Simulation summary

(010) monoclinic In3Se2S2 surface [C2/m, monoclinic], 9.6 Å thick layer; r²SCAN+D3(BJ)-ATM; surface energy 0.52 J m-2
Ga3N2P [Cmc21], (010) surface, 8.8 Å film; MACE-MPA-0 (machine-learned potential); surface energy 0.77 J m-2
(100) tetragonal Mg4RhCu surface [I422, tetragonal], 9.5 Å thick layer; PET-MAD-S 1.6 (machine-learned potential); surface energy 1.37 J m-2
(10-10) hexagonal Mn3Ni surface [P63/mmc, hexagonal], 12.8 Å thick layer; LDA (remark: doubtful: it includes the strain energy of another functional's geometry); surface energy 3.60 J m-2
InAl2P2Sb [I-4m2], (100) surface, 6.2 Å film; sX-LDA (remark: doubtful: it includes the strain energy of another functional's geometry); surface energy 0.88 J m-2
(0001) hexagonal Sr3CoC3N3 surface [P63/m, hexagonal], 5.3 Å thick layer; GGA-PBEsol; surface energy 0.63 J m-2
(110) orthorhombic Rb2PdF3Cl surface [Amm2, orthorhombic], 8.9 Å thick layer; r²SCAN; surface energy 0.28 J m-2
(11-20) trigonal Ca3N2 surface [P-3m1, trigonal], 11.5 Å thick layer; r²SCAN; surface energy 1.14 J m-2
SrMoNiP2 [I-4m2], (100) surface, 7.8 Å film; PET-OMat-S (machine-learned potential); surface energy 1.28 J m-2
(010) monoclinic AuCoS2 surface [P2/c, monoclinic], 9.9 Å thick layer; r²SCAN; surface energy 0.71 J m-2
(010) monoclinic TaNbNi2Al4 surface [Cm, monoclinic], 9.4 Å thick layer; PET-OMat-S (machine-learned potential); surface energy 1.74 J m-2
(100) tetragonal NbPd2 surface [I4/mmm, tetragonal], 10.0 Å thick layer; GGA-PBEsol; surface energy 2.63 J m-2
Ti2WNi [P4/mmm], (110) surface, 10.9 Å film; MACE-MPA-0 (machine-learned potential); surface energy 2.16 J m-2
(110) tetragonal Mn2GaGe surface [I4mm, tetragonal], 3.8 Å thick layer; HSE (remark: doubtful: it includes the strain energy of another functional's geometry); surface energy 0.95 J m-2
(010) orthorhombic LaYPt2 surface [Amm2, orthorhombic], 7.6 Å thick layer; r²SCAN+D3(BJ)-ATM; surface energy 1.39 J m-2
In3Al2P4As [Imm2], (010) surface, 6.1 Å film; GGA-PBEsol; surface energy 0.82 J m-2